Task: estimate the rev-vdW-DF2 result for a 2-atom Sn cluster on the β-Si3N4(10-10) surface terminated by 4.5 NH2 and 4.5 NH per nm² (most stable configuration found, no reaction with the surface) (remark: the same calculation in r2SCAN+rVV10 missed its lab check; may include a change of the surface itself; the program warned about an electronic state).
Answer: mean adsorption energy per atom relative to free atoms (positive = exothermic) 2.10 eV

Task: estimate the rev-vdW-DF2 result for a 3-atom Nb cluster on bare rutile TiO2(110) (lowest form found, unreacted with the surface) (remark: the same calculation in r2SCAN+rVV10 missed its lab check; rests on an intact structure that is metastable against reacting with the surface; the program warned about an electronic state; depends on the slab's thickness).
Answer: mean adsorption energy per atom relative to free atoms (positive = exothermic) 5.66 eV

Q: What does DFT (PBEsol) give for a 6-atom Sn cluster on bare TaC(100) (lowest form found, unreacted with the surface) (remark: the same calculation in r2SCAN+rVV10 missed its lab check; a larger cell may hold a lower, longer shape; the program warned about an electronic state)?
A: The mean adsorption energy per atom relative to free atoms (positive = exothermic) is 3.85 eV.

Task: estimate the r²SCAN+rVV10 in VASP result for Bi4/Al(111) (most stable configuration found, no reaction with the surface) (remark: this method missed its lab check).
Answer: mean adsorption energy per atom relative to free atoms (positive = exothermic) 2.72 eV

Q: What does rev-vdW-DF2 give for a 6-atom Sn cluster on monolayer 1T-SnS2 (lowest form found, unreacted with the surface) (remark: the same calculation in r2SCAN+rVV10 missed its lab check; the program warned about an electronic state)?
A: The mean adsorption energy per atom relative to free atoms (positive = exothermic) is 2.97 eV.

Q: What does r²SCAN+rVV10 give for a 4-atom Sb cluster on 4H-SiC(0001), with one H on each top Si atom (lowest form found, unreacted with the surface) (remark: this method missed its lab check)?
A: The mean adsorption energy per atom relative to free atoms (positive = exothermic) is 2.37 eV and the E_2 + E_2 − E_N (adsorbed clusters, N the total number of atoms) is 3.38 eV.

Task: estimate the r²SCAN+rVV10 result for a 3-atom manganese cluster adsorbed on the α-cristobalite SiO2(101) surface bearing 2.4 trimethylsiloxy and 2.4 OH groups per nm² (most stable configuration found, no reaction with the surface) (remark: this method missed its lab check; may include a change of the surface itself; an atom lies within the surface; rests on an intact structure that is metastable against reacting with the surface; its magnetic state differs between methods).
Answer: mean adsorption energy per atom relative to free atoms (positive = exothermic) 0.96 eV

Task: estimate the r²SCAN+rVV10 result for Sn_2 on F-terminated TiN(111), F filling every site of the next N layer (most stable configuration found, no reaction with the surface) (remark: this method missed its lab check; an idealized termination).
Answer: mean adsorption energy per atom relative to free atoms (positive = exothermic) 1.44 eV

Task: estimate the r²SCAN+rVV10 result for manganese cluster (n = 2) on a monolayer MoTe2 support (most stable configuration found, no reaction with the surface) (remark: this method missed its lab check; an atom lies within the surface; rests on an intact structure that is metastable against reacting with the surface; its magnetic state differs between methods; the flat form isn't level).
Answer: mean adsorption energy per atom relative to free atoms (positive = exothermic) 1.69 eV

Task: estimate the r²SCAN+rVV10 result for a 3-atom Sn cluster on Si(100)-(2×1), with one H on each dimer atom (lowest form found, unreacted with the surface) (remark: this method missed its lab check; rests on an intact structure that is metastable against reacting with the surface; the heaped form may be barely stable, or a saddle).
Answer: mean adsorption energy per atom relative to free atoms (positive = exothermic) 2.13 eV

Q: What does rev-vdW-DF2 give for Bi4 on S-deficient monolayer MoS2 (freestanding, one S vacancy per 16 top S sites) (most stable configuration found, no reaction with the surface) (remark: the same calculation in r2SCAN+rVV10 missed its lab check)?
A: The mean adsorption energy per atom relative to free atoms (positive = exothermic) is 2.55 eV.

Task: estimate the DFT (PBEsol) result for a 3-atom Sn cluster on bare WC(0001), ending in W (lowest form found, unreacted with the surface) (remark: the same calculation in r2SCAN+rVV10 missed its lab check; the program warned about an electronic state).
Answer: mean adsorption energy per atom relative to free atoms (positive = exothermic) 4.77 eV